Computed values

Crystal & Symmetry & System & Method & Length of the most stretched In–P bond at 0% tensile strain [Å] & Length of the most stretched In–P bond at 1% tensile strain [Å] & Length of the most stretched In–P bond at 2.5% tensile strain [Å] & Length of the most stretched In–P bond at 5% tensile strain [Å] & Length of the most stretched In–P bond at 7.5% tensile strain [Å] & Length of the most stretched In–P bond at 10% tensile strain [Å] \\
\hline
indium phosphide (InP) & No. 216 & ordered alloy with Y substituting for 1 of 8 In atoms, neutral In7YP8 cell of symmetry F-43m, in tension along [111], other stresses relaxed & DFT (r2SCAN) & 2.585 & 2.599 & 2.622 & 2.668 & 2.723 & 2.788 \\